{"formula": "Hf5 Ta3 V4", "sg": "I4mm, No. 107", "xc": "rVV10", "remark": "doubtful: it includes the strain energy of another functional's geometry", "energy of mixing from Ta2V and Hf2V in the P4/nmm structure [meV/atom]": 53.49}